Simulation summary

1. TiSi in P21/m: LDA volume 14.1 Å³/atom
2. V3Al in Pm-3n: HSE12s (remark: doubtful) volume 13.6 Å³/atom
3. BrCClN$_{2}$Sr$_{2}$ in Cm: LDA average electron effective mass 0.44 m_0
4. Li$_{2}$Mg$_{2}$SnTe$_{4}$ in C2/m: GGA-PBEsol volume 29.4 Å³/atom
5. Ba$_{2}$MgSe$_{6}$SrZn$_{2}$ in C2/m: r²SCAN average distance from the Sr site to its 6 nearest neighbors 3.097 angstrom
6. MoNb in C2/m: r²SCAN ρ(300 K) 6.6 μΩ·cm
7. In$_{3}$Mo$_{2}$Sb in Fmm2: HISS computed band gap E$_{g}$ 0.00 eV
8. AgAl$_{2}$BaGe in I4mm: MS2 (remark: doubtful: it includes the strain energy of another functional's geometry) enthalpy of formation -0.38 eV per atom
9. MgSc2Zn in Cmmm: GGA-PBEsol DOS near E$_{F}$ (about ±0.4 eV) 0.944 states/eV per atom
10. Ca2OTe in P4/nmm: PET-OMAD-S (machine-learned potential) elastic tensor component C$_{11}$ 78.69 GPa, elastic tensor component C$_{12}$ 80.57 GPa, elastic tensor component C$_{13}$ 16.48 GPa, elastic tensor component C$_{33}$ 102.0 GPa, elastic tensor component C$_{44}$ 19.57 GPa
11. Ag$_{2}$CdSe$_{4}$ in I4$_{1}$/a, 6 GPa: GGA-PBEsol frequency of the lowest Γ-point optical mode (negative values denote imaginary frequencies) -44.01 cm^-1
12. YRuAl in P-62m: TM DOS near E$_{F}$ (about ±0.2 eV) 0.585 states/eV per atom